Simulation summary

With rev-vdW-DF2, we obtain for LiBrO<sub>4</sub> (space group P2/c, monoclinic) an E<sub>f</sub> of -0.15 eV atom⁻¹.

With r2SCAN, we obtain for MnBeSr<sub>2</sub>N<sub>4</sub> (space group Cmc2<sub>1</sub>, orthorhombic) an E<sub>f</sub> of -0.89 eV atom⁻¹.

With r2SCAN, we obtain for Na<sub>2</sub>La<sub>2</sub>C<sub>3</sub>N<sub>12</sub> (space group C2/m, monoclinic) an E<sub>f</sub> of -0.57 eV atom⁻¹.

With r2SCAN, we obtain for ReMnMg<sub>2</sub>O<sub>6</sub> (space group R3, rhombohedral) an E<sub>f</sub> of -2.27 eV atom⁻¹.

Calculations on AlNbO4 (space group Cmcm) with r2SCAN+rVV10 yield an E<sub>f</sub> of -2.99 eV atom⁻¹.

With r2SCAN, we obtain for Co<sub>3</sub>PaB<sub>2</sub> (space group P6/mmm, hexagonal) an E<sub>f</sub> of -0.43 eV atom⁻¹.

Calculations on TaKS<sub>3</sub> (space group Cmc2<sub>1</sub>, orthorhombic) with r2SCAN yield an E<sub>f</sub> of -1.30 eV atom⁻¹.

Calculations on Ca<sub>7</sub>Sb<sub>3</sub>ON (space group Cmcm, orthorhombic) with r2SCAN+rVV10 yield an E<sub>f</sub> of -1.65 eV atom⁻¹.

Calculations on RhMg<sub>2</sub>H<sub>6</sub> (space group Fm-3m, cubic) with r2SCAN yield an E<sub>f</sub> of -0.27 eV atom⁻¹.

With r2SCAN+U, we obtain for Ti<sub>2</sub>LiO<sub>4</sub> spinel an E<sub>f</sub> of -3.07 eV atom⁻¹.

Calculations on Pt<sub>7</sub>La<sub>2</sub> (space group R-3m, rhombohedral) (treated as non-magnetic) with r2SCAN yield an E<sub>f</sub> of -0.96 eV atom⁻¹.

With r2SCAN+rVV10, we obtain for HfNaRbTe<sub>3</sub> (space group C2/c, monoclinic) an E<sub>f</sub> of -1.09 eV atom⁻¹.

With r2SCAN+rVV10, we obtain for PtTl<sub>6</sub>I<sub>4</sub> (space group Im-3m, cubic) an E<sub>f</sub> of -0.42 eV atom⁻¹.

With r2SCAN, we obtain for Au<sub>5</sub>MgCa (space group I-4m2, tetragonal) an E<sub>f</sub> of -0.57 eV atom⁻¹.

With r2SCAN+U+rVV10, we obtain for CrRbCl<sub>3</sub> (space group I4/mcm, tetragonal) an E<sub>f</sub> of -1.75 eV atom⁻¹.

Calculations on Ga<sub>2</sub>MnZn<sub>2</sub>N<sub>5</sub> (space group P1, triclinic) with r2SCAN+rVV10 yield an E<sub>f</sub> of -0.38 eV atom⁻¹.

With r2SCAN+rVV10, we obtain for Bi<sub>2</sub>AcO<sub>4</sub>I (space group Pmmn, orthorhombic) an E<sub>f</sub> of -1.99 eV atom⁻¹.

Calculations on CrLuF<sub>5</sub> (space group P4/mmm, tetragonal) with r2SCAN+U yield an E<sub>f</sub> of -3.58 eV atom⁻¹.

With r2SCAN+rVV10, we obtain for Ag<sub>4</sub>Cs<sub>3</sub>C<sub>16</sub>F<sub>7</sub> (space group Pm, monoclinic) an E<sub>f</sub> of -0.86 eV atom⁻¹.

Calculations on Zr<sub>4</sub>GeSi (space group P4/nmm, tetragonal) with r2SCAN yield an E<sub>f</sub> of -0.71 eV atom⁻¹.

With r2SCAN, we obtain for Cs<sub>3</sub>NiO<sub>6</sub> (space group P-1, triclinic) an E<sub>f</sub> of -1.08 eV atom⁻¹.

Calculations on MoO<sub>2</sub>H (space group Cmc2<sub>1</sub>, orthorhombic) with r2SCAN+U yield an E<sub>f</sub> of -1.62 eV atom⁻¹.

Calculations on Fe<sub>3</sub>KS<sub>6</sub> (space group I4/mcm, tetragonal) with r2SCAN yield an E<sub>f</sub> of -0.56 eV atom⁻¹.

Calculations on LuTlRbF<sub>5</sub> (space group C222<sub>1</sub>, orthorhombic) with PBE yield an E<sub>f</sub> of -3.15 eV atom⁻¹.

With r2SCAN+rVV10, we obtain for CoZnS<sub>2</sub> (space group Pna2<sub>1</sub>, orthorhombic) an E<sub>f</sub> of -0.71 eV atom⁻¹.

With r2SCAN, we obtain for barium metatantalate (BaTa<sub>2</sub>O<sub>6</sub>) (space group C2/m, monoclinic) an E<sub>f</sub> of -3.22 eV atom⁻¹.

With r2SCAN, we obtain for CrMnKSe<sub>2</sub> (space group P3m1, trigonal) an E<sub>f</sub> of -0.93 eV atom⁻¹.

With HSEsol, we obtain for cesium tetraiodocadmate (Cs<sub>2</sub>CdI<sub>4</sub>) (space group I-42m, tetragonal) an E<sub>f</sub> of -1.27 eV atom⁻¹.

Calculations on PdCuK<sub>2</sub>Cl<sub>5</sub> (space group P4/mmm, tetragonal) with r2SCAN yield an E<sub>f</sub> of -1.37 eV atom⁻¹.

Calculations on ditantalum boride (Ta<sub>2</sub>B) (space group I4/mcm, tetragonal) with r2SCAN yield an E<sub>f</sub> of -0.59 eV atom⁻¹.

With r2SCAN+rVV10, we obtain for Po<sub>3</sub>O<sub>4</sub>Te<sub>2</sub> (space group R-3m, rhombohedral) an E<sub>f</sub> of -0.66 eV atom⁻¹.

Calculations on La<sub>5</sub>SbSe<sub>4</sub> (space group I4/mmm, tetragonal) with PBE yield an E<sub>f</sub> of -1.83 eV atom⁻¹.